Calculated properties

We ran DFT (r2SCAN) on an O atom (bonded to 3 In and 1 Ga; 2.50 Å from the defect) at interstitial H (charge -1; as H on metal; nearest metals Ga at 1.6 Å, Zn at 2.4 Å, Zn at 2.4 Å, Zn at 2.8 Å and In at 3.0 Å) in amorphous InGaZnO4 of low density (5.24 g/cm³) (remark: not checked against measurements; a learned potential made the glass; usually not the lowest form at this charge; without the cell's charged background, about 0.2 eV higher per unit of positive charge; with the core hole its sign may differ) and found that its initial-state O 1s core-level shift (CLS) from the mean O binding energy in the defect-free film is -0.39 eV and its initial-state O 1s core-level binding energy shift relative to the same atom in the defect-free structure is -0.39 eV.

When an O atom (bonded to 3 In; 2.88 Å from the defect) at interstitial H (charge -1; as H on metal; nearest metals In at 1.9 Å, In at 2.0 Å, Ga at 3.2 Å, Ga at 3.3 Å and In at 3.3 Å) in amorphous In-Ga-Zn oxide (In:Ga:Zn = 2:1:1) is calculated with DFT (r2SCAN) (remark: not checked against measurements; a learned potential made the glass; usually not the lowest form at this charge; without the cell's charged background, about 0.2 eV higher per unit of positive charge; with the core hole its sign may differ), the initial-state O 1s core-level shift (CLS) from the mean O binding energy in the defect-free film is -0.61 eV and the initial-state O 1s core-level binding energy shift relative to the same atom in the defect-free structure is -0.02 eV.

When an O atom (bonded to 2 Ga and 1 Zn; 3.79 Å from the defect) at interstitial H (charge +1; as a hydroxyl; nearest metals Ga at 2.4 Å, Zn at 2.5 Å, Zn at 2.8 Å, Zn at 2.9 Å and Zn at 2.9 Å) in non-crystalline In–Ga–Zn oxide with [In]:[Ga]:[Zn] = 1:3:2 is calculated with DFT (r2SCAN) (remark: not checked against measurements; a learned potential made the glass; without the cell's charged background, about 0.2 eV higher per unit of positive charge; with the core hole its sign may differ), the initial-state O 1s core-level shift (CLS) from the mean O binding energy in the defect-free film is 0.72 eV and the initial-state O 1s core-level binding energy shift relative to the same atom in the defect-free structure is 0.19 eV.

We ran DFT (r2SCAN) on an O atom (bonded to 2 In and 2 Zn; 2.60 Å from the defect) at interstitial H (charge -1; as a hydroxyl; nearest metals Zn at 2.3 Å, Zn at 2.6 Å, Zn at 2.6 Å, In at 2.7 Å and Ga at 3.0 Å) in non-crystalline In–Ga–Zn oxide with [In]:[Ga]:[Zn] = 5:1:3 (remark: not checked against measurements; a learned potential made the glass; it may ionize in a larger cell; metals trap two of the electrons, and in HSE06 such forms are almost never as stable as charge +1; without the cell's charged background, about 0.2 eV higher per unit of positive charge; with the core hole its sign may differ) and found that its initial-state O 1s core-level shift (CLS) from the mean O binding energy in the defect-free film is -0.20 eV and its initial-state O 1s core-level binding energy shift relative to the same atom in the defect-free structure is -0.02 eV.